Computed values

Compound  Symmetry  Theory  Result
tetragonal Sc6CoCu  I4/mmm  DFT (r2SCAN)  G 38.2 GPa; modulus of elasticity 96.4 GPa; Poisson ratio 0.26; ρ_calc 3.89 g/cm^3; bulk modulus −V(∂P/∂V) 67.9 GPa; universal elastic anisotropy index 0.30
tetragonal Nb5MoSn2  P-4m2  DFT (r2SCAN)  density of states at the Fermi energy including spin-orbit interaction 1.08 per eV per atom